Computed values

Crystal & Method & Remark & Activation energy Q for diffusion parallel to [001], incl. any defect formation [eV] & Activation energy in the easiest direction minus the bulk value [eV] & Effective boundary activation energy with segregation, Q_gb + E_seg, minus the bulk activation energy (lowest-Q direction) [eV] \\
\hline
Nb diffusion along the Σ5(310)[001] STGB in fcc Rh & GGA-PBEsol & the same calculation in r2SCAN missed its lab check; may depend on the cell's width & 1.69 & -2.34 & -2.56 \\